DFT results

## M-phase (P21/c) ZrO$_{2}$ (110) film with 8 layers of metal ions and vacuum on both sides, added O coverage of 3 per 39 Å² on each face, bound as peroxide
LDA on r²SCAN+rVV10 geometries results
remark: not checked against measurements
surface formation energy (mean of both faces, relative to the crystal and free O2 at 0 K): 1.65 J/m^2
relative energy (references: bulk monoclinic P21/c and free O$_{2}$, 0 K): 496.3 meV per cation
chemisorption energy per O from O$_{2}$ as a peroxo species on the bare film (negative when favoured): 0.070 eV
size of the vacuum-level shift from one face to the other: 0.00 eV

## a free-standing (100) film of 6 cation layers cut from antipolar orthorhombic (Pbca) HfO2, indexed on a 10.0 × 5.2 × 5.0 Å cell, with 1 HCl taken up on each face per 26 Å² cell
r²SCAN+rVV10 results
remark: not checked against measurements
surface formation energy (mean of both faces, relative to the crystal and free HCl at 0 K): 1.00 J/m^2
relative energy (references: bulk monoclinic P21/c and free HCl, 0 K): 296.7 meV per cation
ΔE$_{bulk}$ of the parent phase relative to the m-phase (P21/c): 24.0 meV per cation
average adsorption energy E$_{ads}$ per HCl molecule, referenced to the clean slab (negative if favourable): -2.254 eV